DFT results

crystal  symmetry  case  theory  remark  result
CrB-type niobium monoboride  -  (010) in-plane biaxial strain of +4.5%  PET-OMat-S (machine-learned potential)  without LO-TO splitting  highest zone-center phonon 526 cm⁻¹
KGaSe₂  I-42d, No. 122  -  PET-OMAD-S (machine-learned potential)  -  formation energy -0.9 eV per atom
As2OSe2  P21  -  HSE06+D3(BJ)  -  formation energy -0.4 eV per atom
Cu₄Zr₂Se₅S  Cm, No. 8  -  r²SCAN  -  formation energy -0.9 eV per atom